tetragonal Rh6WTa (space group P4/mmm) / PET-OMat-S (machine-learned potential) / lowest optical phonon at the zone centre (negative if imaginary) 104.3 cm⁻¹
AuBiBr4 (space group Cmmm) / PET-MAD-S 1.6+D3(BJ) (machine-learned potential) / lowest optical phonon at the zone centre (negative if imaginary) -48.36 cm⁻¹
rhombohedral ordered In0.8Al0.2P0.6As0.4 (space group R3m) / PET-OMat-S (machine-learned potential) / lowest optical phonon at the zone centre (negative if imaginary) 33.95 cm⁻¹
tetragonal YFeAsS (space group P4/nmm) / SevenNet-l3i5 (machine-learned potential) (remark: doubtful: it relaxed to a cell whose proportions differ from the given one's by over 8%) / lowest optical phonon at the zone centre (negative if imaginary) -74.12 cm⁻¹